Simulation summary

compound, symmetry, method, result
Ca2RuRh3Si4, "P-4m2, no. 115", DFT-r2SCAN, cell parameter a 4.103 Å; lattice parameter c 9.921 Å
MgNi2P2, "I4/mmm, no. 139", DFT (LDA), D(E) averaged from about 0.4 eV below to about 0.4 eV above EF 0.431 states/eV per atom